DFT results

At the r²SCAN+SOC level, Y6GaSn2 in P-62m shows a density of states within about 0.2 eV of the Fermi energy of 1.349 states/eV per atom.
According to BEEF-vdW, Ba2IrO4 in I4/mmm has a density of states within about 0.4 eV of the Fermi energy of 0.492 states/eV per atom.
At the PET-OMAD-S (machine-learned potential) level, ZrScP2 in P4/mmm shows a min. optical phonon freq. at Γ (imag. as negative) of 131.3 1/cm.
At the OFR2 level, an Y-for-Ba substitution (YBa) in IrNbBa2O6 in Fm-3m (1/6 substitution) (remark: doubtful: it includes the strain energy of another functional's geometry) shows a substitutional energy of 1.22 eV.
According to hybrid DFT (HSE06), PbY2Te4 in P-1 has a computed largest eigenvalue gap in the neighborhood of the Fermi level of 1.153 eV and a computed energy separation between the highest filled and lowest empty states of 1.153 eV.
At the r²SCAN+D3(BJ) level, neutral In on the Sb site (InSb) (site 1 of 5) in AlIn6As2Sb5 in Cm (42-atom supercell, referenced to the pure elements) (remark: doubtful: it includes the strain energy of another functional's geometry) shows a defect formation energy of 1.60 eV.
At the hybrid DFT (HSE06) level, a (1 0 0)-oriented Cr2Y2CSi2 surface in C2/m (4.3 Å thick) shows a computed band-gap energy of 0.00 eV.
At the rMS-RPBEl level, Al4Ga3AuBa2 in P-4m2 shows a density of states within about 0.4 eV of the Fermi energy of 0.342 states/eV per atom.